Calculated properties

[r2SCAN+U and HSE06] Sr2MnGaO5 (Ima2) (remark: signs depend on the cell's orientation): piezoelectric matrix element d15 (strain-charge form) = 6.5 pC/N, piezoelectric matrix element d24 (strain-charge form) = 0.7 pC/N, piezoelectric matrix element d31 (strain-charge form) = 4.8 pC/N, piezoelectric matrix element d32 (strain-charge form) = -0.9 pC/N, piezoelectric matrix element d33 (strain-charge form) = -4.3 pC/N